Compound & Symmetry & System & lab value & Method & Remark & Calculated energy band gap [eV] \\
\hline
rhombohedral Mg2SrSb2O8 & R-3 & (0001) in-plane biaxial strain of +2.25% & - & PBEsol & - & 1.58 \\
Sr2TaNbN2O4 & P4cc & at 7.5 GPa & - & HSE06 & - & 2.53 \\
SnTe3 & P21/m & on the lattice of FeTe3 & - & HSE06 & - & 0.00 \\
Mo3Rh & Pm-3n & +0.75% biaxial strain in the (110) plane & - & PBEsol & - & 0.00 \\
cubic IrFe3N & Pm-3m & - & - & r2SCAN+SOC & - & 0.00 \\
trigonal LuBaP2O8 & P-3m1 & (0001) in-plane biaxial strain of -2% & - & HSE06 & - & 0.00 \\
Ni2BC & P21/m & - & - & HSE06 & - & 0.00 \\
trigonal Hg3Mg3Se4Te2 & P3m1 & under 1 GPa & - & r2SCAN0 & - & 1.24 \\
Pt7Cu & Fm-3m & at 10 GPa & - & PBEsol & - & 0.00 \\
orthorhombic Ag2GeSSe2 & Cmc2_1 & - & - & HSE06 & - & 1.18 \\
Mn6Zn7 & R-3m & - & - & r2SCAN & not the ground state & 0.00 \\
monoclinic AgGe2Te3 & C2/c & - & - & r2SCAN & - & 0.00 \\
Cd3ZnS3Te & P3m1 & at 4 GPa & - & TPSSh & - & 0.57 \\
OsF6 & R-3 & - & - & PBEsol+SOC & doubtful: the gap is so narrow that the bands may be crossed or inverted & 0.13 \\
monoclinic AlNiCl6 & C2/m & (100) in-plane biaxial strain of +3% & - & LDA & - & 0.00 \\
SrPbPCl & Pmm2 & - & - & evGW0@r2SCAN & - & 1.50 \\
rhombohedral HgSbAs & R3m & - & - & HSE12s & - & 0.00 \\
double perovskite UMgBa2O6 & - & (111) in-plane biaxial strain of +2% & - & HSE06 & - & 3.89 \\
rhombohedral Tl2PbCaSe2Br2 & R3m & - & - & HSE06 & - & 1.68 \\
triclinic C9H11NO3 & P1 & under 1 GPa & - & evGW0@r2SCAN & - & 6.07 \\
rhombohedral SnZnCl6 & R-3 & (0001) in-plane biaxial strain of +3% & - & DSH & - & 4.04 \\
tetragonal yttrium disilicide & - & (110) in-plane biaxial strain of +0.5% & unstrained YSi2 (phase not stated): band gap = 0 eV (metallic, no gap) & LDA & - & 0.00 \\
cubic PdZrCa2O6 & Fm-3m & same cell size and shape as Ba2ZrPdO6 & - & HSE06 & - & 2.93 \\
RuFeP2 & P21/m & +1% biaxial strain in the (001) plane & - & PBEsol+DMFT & - & 0.00 \\